Computed values

tetragonal carbon dioxide (P42/mnm, tetragonal), at 2 GPa | rev-vdW-DF2 (remark: doubtful) | hole effective mass mh* harmonically averaged over directions 2.429 m0